Simulation summary

Ag2Sb2Se5S (Cm)
functional: r2SCAN+D3(BJ)
remark: doubtful: it includes the strain energy of another functional's geometry
energy of mixing from AgSbSe3 and AgSbS3 in the C2/m structure: 4.065 meV/atom